Crystal	Space group	Functional	Remark	Result
PrAsO3	P21/m	hybrid DFT (HSE06)	4f levels left out	theoretical lowest direct bandgap 3.93 eV
ScTiGe₄ (102) surface	Amm2, no. 38	r2SCAN+rVV10	-	E_surf 1.3 J/m^2